Computed values

| Compound | Space group | Case | Method | Remark | Result |
|---|---|---|---|---|---|
| rutile TiO2 | P42/mnm | Ag on Ti's site, net spin 1 μB at charge 0 and 0 μB at charge -1, in a metastable form at charge 0 | HSE06 | the spin is unsure; depends on the cell's size | mass-weighted displacement ΔQ between the charge states (0/-1) 1.46 amu^½ Å; largest displacement of an atom between the charge states (0/-1) 0.12 Å |
| vacancy-compensated Ba-doped HfO2 in the antipolar Pbca structure, 3.12% Ba on cation sites, 1.56% V_O on O sites | - | in-plane lattice fixed to the polar phase's (111) plane at -1% biaxial strain, most stable orientation of this phase, one Hf31BaO63 special quasirandom structure | PBEsol | not checked against measurements | shortest edge of the pseudocubic cell 4.988 Å; middle edge of the pseudocubic cell 5.062 Å; longest edge of the pseudocubic cell 5.224 Å |